Calculated properties

DFT-r2SCAN run on In2ScTe4 [Imma] finished: density of electronic states g(E) within roughly 0.4 eV on either side of the Fermi level = 0.399 states/eV per atom
r2SCAN+SOC run on MnP-type RhSb, (001) surface, thickness t = 6.3 Å finished: WF = 4.66 eV
DFT-HSE06 run on scheelite-type EuO4V, (001) surface, thickness t = 8.5 Å finished: highest spin magnetic moment among all atomic sites = 5.965 μB
DFT-PBEsol run on CrRu2 [P63/mmc] finished: formation energy per atom = 0.07 eV/atom
DFT-HSE06 run on AgFe2Pd8, (100) thin film, thickness ≈ 13 Å, indices referred to the ordered cell, Ru substituted for the outermost Fe finished: density of electronic states g(E) within roughly 0.2 eV on either side of the Fermi level = 0.371 states/eV per atom, degree of spin polarisation around E_F = -38.39 %, highest spin magnetic moment among all atomic sites = 3.791 μB
PET-OMAD-S (machine-learned potential) run on Ti4CuAl3 [R3m], (11-20) surface, 5.7 Å film (remark: doubtful: the cells may differ in a second way, such as a distortion that only some of them made, so their differences needn't come from the stated change) finished: surface formation energy = 1.61 J/m²
DFT-HSE06 run on AuSb [R-3m], (11-20) surface, thickness t = 8.2 Å finished: WF = 4.54 eV
DFT-HSE06 run on Co4FeNi8 [C2/m], (100) surface, thickness t = 11.7 Å finished: net magnetization = 1.33 μ_B/atom
r2SCAN0 run on TiBi2FeO6 [R3], neutral O vacancy (4-fold site), 30-atom cell finished: calculated widest DOS gap near the Fermi level E_F = 2.512 eV, calculated gap between the highest occupied and lowest unoccupied levels = 2.512 eV, total spin magnetic moment of the cell = 12 μB, highest spin magnetic moment among all atomic sites = 3.563 μB
TM run on Hf2S10SnZr2 [C2/m] finished: calculated lowest direct bandgap = 1.286 eV
DFT-PBEsol run on BaFeP2Rh [I-4m2], (100) surface, thickness t = 3.8 Å finished: calculated band gap = 0.00 eV
rMS-RPBEl run on Ag3GaY4 [R-3m], neutral silver-on-yttrium antisite (next to 5 Ag and 3 Ga), 32-site supercell finished: density of electronic states g(E) within roughly 0.4 eV on either side of the Fermi level = 0.708 states/eV per atom